DFT-r2SCAN run on Sc substituting for Cu at the Σ5 (310)[001] symmetric tilt grain boundary in fcc Cu, one Sc atom per 0.20 nm² of boundary, pulled along its normal at 0 K with the lateral lattice held, 40-site bicrystal 3.6 Å across at its narrowest with boundaries 12 Å apart finished: mean lateral stress (at the highest normal stress, tension positive) = 11.9 GPa, shear stress on the boundary plane (at the highest normal stress) = 0.0 GPa